Calculated properties

- a regular Si-O bond near the interface of SiO2 on Si0.75Ge0.25(001) strained to Si, 0.6 Å into the Si0.75Ge0.25 from interface 1, total charge 0, reaction: Si-O + HF → Si-F + H-O: RPBE (remark: one path at one site in one model; not checked against measurements) EIS relative to neutral site + HF(g) 0.56 eV, apparent activation energy relative to the separated neutral site and gas-phase HF 1.52 eV, final-state energy relative to the isolated neutral site and gas-phase HF 1.26 eV
- ordinary bond between two As atoms in the near-interface region of Al2O3 on (001)-oriented, As-terminated GaAs, 1.0 Å into the GaAs from interface 1, the upper As-terminated (001) face of GaAs against Al2O3, total charge 0, reaction: among the atoms of As-As + HF, a step that breaks As-H and forms As-H: HISS (remark: one path at one site in one model; not checked against measurements) EIS relative to neutral site + HF(g) -2.12 eV, final-state energy relative to the isolated neutral site and gas-phase HF -1.53 eV